With PBE, we obtain for the (100) facet of orthorhombic Pt₂GeSi in No. 31 (t_film = 7.3 Å) a γ_surf of 1.24 J/m2.